orthorhombic Na2 O2 Pt1 (Immm) (temperature: 300) was studied in HSE06 hybrid DFT, where its lattice thermal conductivity in its best direction at 300 K by the Boltzmann equation in HSE06 equals 50.62 W/(m K), its mean lattice thermal conductivity with one isotope of each element at 300 K by the Boltzmann equation in HSE06 equals 22.19 W/(m K), its share of the heat-carrying phonons' scattering that is by four-phonon collisions at 300 K by the Boltzmann equation in HSE06 equals 13.7 %, its free path beyond which half of the heat is carried at 300 K by the Boltzmann equation in HSE06 equals 61.7 nm, its lattice thermal conductivity along a at 300 K by the Boltzmann equation in HSE06 equals 8.42 W/(m K) and its lattice thermal conductivity along b at 300 K by the Boltzmann equation in HSE06 equals 50.62 W/(m K).